Simulation summary

At the PBEsol level, ZnCdTe2 in R3m shows a mean electron mass of 0.07 electron masses.
At the GFN1-xTB (tight binding) level, TiNbS in P4/nmm (remark: doubtful: it relaxed to a cell whose proportions differ from the given one's by over 8%) shows a volume of 16 Å³ per atom.